Computed values

Q: What does PET-OMat-S (machine-learned potential) give for SrZn2Ga3 (P6/mmm) (remark: without LO-TO splitting)?
A: The ω_max(Γ) is 204 cm⁻¹.